With GGA-PBEsol, we obtain for the (001) face of CsSi [Cmcm] (11.7 Å thick film) a vacuum work function of 1.68 eV.
Calculations on the (100) face of In₃NAs₂ [Imm2] (8.0 Å thick film) with WC yield a calculated Eg (direct) of 0.841 eV.
Calculations on Al3InO6 [R3] with DFT-LDA yield a direction-averaged optical dielectric constant of 3.638, a mean long-wavelength refractive index of 1.907 and a birefringence n∥ − n⊥ relative to the optic axis of -0.028.
Calculations on a 2D sheet of HfSSe [P3m1] (layer count 3) with HSE06@PBE yield a calculated Eg (direct) of 2.511 eV.
Calculations on GeSi2N4 [Cc] with PET-OMat-S (machine-learned potential) yield an average volume per atom of 10.4 Å³/atom.
With DFT-LDA, we obtain for a neutral In self-interstitial in InGa₂Al₃N₆ [P3m1] (supercell of 36 atoms) (remark: doubtful) a net spin magnetization integrated over the cell of 0.500 μB and a max. atomic spin moment ms of 0.104 μB.
Calculations on a neutral W vacancy (site 1 of 2) in WMoN2 [P3m1] (32-atom cell) with DFT-LDA yield a mean radial shift ⟨Δr⟩ of the defect's first neighbours (negative if inward) of 0.031 Å and a maximum host-atom displacement Δr_max of 0.179 Å.
With LAK, we obtain for GaScAl₂N₄ [Pm] (remark: doubtful: it includes the strain energy of another functional's geometry) a mixing enthalpy with respect to Pm GaAl₃N₄ and Pm GaSc₃N₄ of 65.54 meV per atom.
With GGA-PBE, we obtain for Ru2CoCuAl2 [P2/m] a magnetization M of 0.25 μB/atom.
With PBE+D3, we obtain for a 2D sheet of In₃Se₂S [Cm] (layer count 1) (remark: doubtful) a valence band maximum below the vacuum level of 5.99 eV.
With GGA-PBEsol, we obtain for InGa₃Al₂As₂Sb₄ [C2] an average volume per atom of 22.1 Å³/atom.
Calculations on Sn₄Ge₃C [P4̄3m] with PET-OMAD-S (machine-learned potential) yield a mixing enthalpy with respect to F4̄3m SnC and F4̄3m SnGe of 114.2 meV per atom.
Calculations on the (110) face of Ta₂ReRu [Fm3̄m] (6.8 Å thick film) with GGA-PBEsol yield a vacuum work function of 4.80 eV.
Calculations on the (112̄0) face of CdZnSe₂ [P3m1] (6.2 Å thick film) with DFT-LDA (remark: doubtful: it includes the strain energy of another functional's geometry) yield a surface energy σ of 0.49 J/m^2.
Calculations on the (010) surface of ZrTa [Cmmm] (9.5 Å film) with GGA-PBE (remark: doubtful) yield a density of states at the Fermi level of 1.502 states/eV per atom.
With GGA-PBEsol, we obtain for the (112̄0) face of BiP [R3m] (6.1 Å thick film) a mean nearest-neighbour (NN) spacing of 2.585 Å, a slab thickness between the outermost nuclei of 3.833 Å and a smallest interatomic separation of 2.476 Å.
Calculations on Be2Cd4ZnHgSe8 [Cm] with HSE06@PBE yield a calculated band gap of 1.47 eV.
With GGA-PBE, we obtain for Ni a magnetization M of 0.64 μB/atom. Experimentally, Ni (Fm-3m) has a saturation moment per atom of 0.604 μB (fcc, 0 K).
Calculations on the (100) surface of Cd2HgF6 [Immm] (5.8 Å film) with GGA-PBEsol yield a surface energy σ of 0.55 J/m^2.
Calculations on the (110) face of MoGeSi [I4mm] (9.3 Å thick film) with PBEsol+SOC yield a N(E) within ~0.2 eV of EF of 0.554 states/eV per atom.
With GGA-PBEsol, we obtain for SnSi₃CGe₃ [Cm] a GH of 58.09 GPa, a Hill-averaged Young's modulus of 144.1 GPa, an isotropic Poisson ratio (VRH) of 0.240, an empirical Vickers hardness estimate of 8.772 GPa, a longitudinal acoustic velocity (polycrystalline average) of 6.055 km s⁻¹ and an isotropic aggregate VS of 3.541 km s⁻¹.
Calculations on the (010) face of TiSi [Cmmm] (4.1 Å thick film) with SevenNet-l3i5 (machine-learned potential) yield a surface energy σ of 1.29 J/m^2.
With DFT-LDA, we obtain for the (112̄0) face of CdZnS₂ [R3m] (3.9 Å thick film) a conduction band minimum below the vacuum level of 3.75 eV.
Calculations on the (110) face of MgO (18.0 Å thick film) with GGA-PBEsol (remark: doubtful: it includes the strain energy of another functional's geometry) yield a surface energy σ of 2.29 J/m^2. When MgO (Fm-3m) is measured, the surface energy is 1.2 J/m² (experimental).